Relaxed structures from a DFT study of monolayer GaSe-type InS on a polar monolayer of α-In2Se3-type In2S3; 1×1 on 1×1 cells, the polar layer strained to fit

They can include metastable forms, forms that only their symmetry keeps from distorting, and reference structures, such as a clean host or a free molecule. Many lattices were held, and may come from another functional.

A free-standing sheet (2 In and 3 S atoms), relaxed in r2SCAN+rVV10:
5
Lattice="3.3392 -1.9279 0 3.3392 1.9279 0 0 0 21" pbc="T T F"
S 0 0 7.311
In 2.226 0 8.464
S 2.226 0 10.847
In 4.452 0 12.481
S 0 0 13.689

A free-standing sheet (2 In and 3 S atoms), relaxed in rev-vdW-DF2:
5
Lattice="3.3601 -1.94 0 3.3601 1.94 0 0 0 21" pbc="T T F"
S 0 0 7.284
In 2.24 0 8.456
S 2.24 0 10.861
In 4.48 0 12.489
S 0 0 13.716

A free-standing sheet (4 In and 5 S atoms), loosely relaxed in rev-vdW-DF2:
9
Lattice="3.3601 -1.94 0 3.3601 1.94 0 0 0 29" pbc="T T F"
S 4.48 0 6.866
In 0 0 8.037
S 0 0 10.443
In 2.24 0 12.071
S 4.48 0 13.302
S 4.48 0 16.939
In 0 0 18.139
In 0 0 20.943
S 4.48 0 22.142

A free-standing sheet (4 In and 5 S atoms), loosely relaxed in rev-vdW-DF2:
9
Lattice="3.3601 -1.94 0 3.3601 1.94 0 0 0 29" pbc="T T F"
S 4.48 0 7.215
In 0 0 8.386
S 0 0 10.793
In 2.24 0 12.42
S 4.48 0 13.648
S 2.24 0 16.605
In 4.48 0 17.801
In 4.48 0 20.606
S 2.24 0 21.805

A free-standing sheet (4 In and 5 S atoms), loosely relaxed in rev-vdW-DF2:
9
Lattice="3.3601 -1.94 0 3.3601 1.94 0 0 0 29" pbc="T T F"
S 4.48 0 7.248
In 0 0 8.419
S 0 0 10.827
In 2.24 0 12.452
S 4.48 0 13.681
S 2.24 0 16.564
In 0 0 17.759
In 0 0 20.565
S 2.24 0 21.764

A free-standing sheet (4 In and 5 S atoms), loosely relaxed in rev-vdW-DF2:
9
Lattice="3.3601 -1.94 0 3.3601 1.94 0 0 0 29" pbc="T T F"
S 4.48 0 7.247
In 0 0 8.419
S 0 0 10.826
In 2.24 0 12.451
S 4.48 0 13.679
S 0 0 16.564
In 4.48 0 17.761
In 4.48 0 20.566
S 0 0 21.766

A free-standing sheet (4 In and 5 S atoms), loosely relaxed in rev-vdW-DF2:
9
Lattice="3.3601 -1.94 0 3.3601 1.94 0 0 0 29" pbc="T T F"
S 4.48 0 6.866
In 0 0 8.037
S 0 0 10.443
In 2.24 0 12.071
S 4.48 0 13.303
S 4.48 0 16.938
In 2.24 0 18.139
In 2.24 0 20.942
S 4.48 0 22.142

A free-standing sheet (4 In and 5 S atoms), relaxed in r2SCAN+rVV10:
9
Lattice="3.3392 -1.9279 0 3.3392 1.9279 0 0 0 29" pbc="T T F"
S 4.452 0 7.255
In 0 0 8.408
S 0 0 10.792
In 2.226 0 12.424
S 4.452 0 13.632
S 0 0 16.611
In 2.226 0 17.792
In 2.226 0 20.583
S 0 0 21.767

A free-standing sheet (4 In and 5 S atoms), loosely relaxed in rev-vdW-DF2:
9
Lattice="3.3601 -1.94 0 3.3601 1.94 0 0 0 29" pbc="T T F"
S 2.24 0 7.219
In 0 0 8.446
S 4.48 0 10.075
In 4.48 0 12.48
S 2.24 0 13.651
S 4.48 0 16.598
In 0 0 17.796
In 0 0 20.601
S 4.48 0 21.8

A free-standing sheet (4 In and 5 S atoms), loosely relaxed in rev-vdW-DF2:
9
Lattice="3.3601 -1.94 0 3.3601 1.94 0 0 0 29" pbc="T T F"
S 2.24 0 6.845
In 0 0 8.071
S 4.48 0 9.7
In 4.48 0 12.106
S 2.24 0 13.28
S 2.24 0 16.964
In 4.48 0 18.166
In 4.48 0 20.97
S 2.24 0 22.169

A free-standing sheet (4 In and 5 S atoms), loosely relaxed in rev-vdW-DF2:
9
Lattice="3.3601 -1.94 0 3.3601 1.94 0 0 0 29" pbc="T T F"
S 2.24 0 7.219
In 0 0 8.446
S 4.48 0 10.075
In 4.48 0 12.48
S 2.24 0 13.651
S 0 0 16.598
In 2.24 0 17.797
In 2.24 0 20.602
S 0 0 21.801

A free-standing sheet (4 In and 5 S atoms), loosely relaxed in rev-vdW-DF2:
9
Lattice="3.3601 -1.94 0 3.3601 1.94 0 0 0 29" pbc="T T F"
S 2.24 0 6.847
In 0 0 8.074
S 4.48 0 9.703
In 4.48 0 12.108
S 2.24 0 13.282
S 2.24 0 16.962
In 0 0 18.163
In 0 0 20.967
S 2.24 0 22.167

A free-standing sheet (4 In and 5 S atoms), loosely relaxed in rev-vdW-DF2:
9
Lattice="3.3601 -1.94 0 3.3601 1.94 0 0 0 29" pbc="T T F"
S 2.24 0 7.203
In 0 0 8.43
S 4.48 0 10.059
In 4.48 0 12.464
S 2.24 0 13.634
S 4.48 0 16.618
In 2.24 0 17.816
In 2.24 0 20.622
S 4.48 0 21.821

A free-standing sheet (4 In and 5 S atoms), relaxed in r2SCAN+rVV10:
9
Lattice="3.3392 -1.9279 0 3.3392 1.9279 0 0 0 29" pbc="T T F"
S 2.226 0 7.242
In 0 0 8.45
S 4.452 0 10.083
In 4.452 0 12.466
S 2.226 0 13.618
S 0 0 16.627
In 4.452 0 17.809
In 4.452 0 20.601
S 0 0 21.784

A free-standing sheet (4 In and 5 S atoms), relaxed in rev-vdW-DF2:
9
Lattice="3.3601 -1.94 0 3.3601 1.94 0 0 0 29" pbc="T T F"
S 4.48 0 7.263
In 0 0 8.434
S 0 0 10.842
In 2.24 0 12.467
S 4.48 0 13.696
S 0 0 16.544
In 2.24 0 17.741
In 2.24 0 20.546
S 0 0 21.745

A free-standing sheet (4 In and 5 S atoms), relaxed in rev-vdW-DF2:
9
Lattice="3.3601 -1.94 0 3.3601 1.94 0 0 0 29" pbc="T T F"
S 2.24 0 7.238
In 0 0 8.465
S 4.48 0 10.094
In 4.48 0 12.499
S 2.24 0 13.671
S 0 0 16.573
In 4.48 0 17.772
In 4.48 0 20.578
S 0 0 21.777

A free-standing sheet (2 In and 3 S atoms), relaxed in optB86b-vdW:
5
Lattice="3.3499 -1.9341 0 3.3499 1.9341 0 0 0 21" pbc="T T F"
S 0 0 7.28
In 2.233 0 8.457
S 2.233 0 10.859
In 4.467 0 12.49
S 0 0 13.72

A free-standing sheet (4 In and 5 S atoms), relaxed in optB86b-vdW:
9
Lattice="3.3499 -1.9341 0 3.3499 1.9341 0 0 0 29" pbc="T T F"
S 4.467 0 7.252
In 0 0 8.429
S 0 0 10.834
In 2.233 0 12.461
S 4.467 0 13.694
S 0 0 16.551
In 2.233 0 17.753
In 2.233 0 20.552
S 0 0 21.757

A free-standing sheet (4 In and 5 S atoms), relaxed in optB86b-vdW:
9
Lattice="3.3499 -1.9341 0 3.3499 1.9341 0 0 0 29" pbc="T T F"
S 2.233 0 7.227
In 0 0 8.458
S 4.467 0 10.088
In 4.467 0 12.491
S 2.233 0 13.668
S 0 0 16.58
In 4.467 0 17.785
In 4.467 0 20.584
S 0 0 21.789
